Simulation summary

Sc4SbAsTe2 in P2/m
functional: DFT (r2SCAN)
Sc 3d PDOS at E_F (states/eV/Sc atom): 0.90
Sb 5s PDOS at E_F (states/eV/Sb atom): 0.004
Sb 5p PDOS at E_F (states/eV/Sb atom): 0.070
As 4s PDOS at E_F (states/eV/As atom): 0.006
As 4p PDOS at E_F (states/eV/As atom): 0.049
Te 5s PDOS at E_F (states/eV/Te atom): 0.004